DFT results

PBEsol+SOC gives Sb3Se2 in #166 a density of states N(E) averaged over approximately E_F ± 0.2 eV of 0.592 states/eV per atom.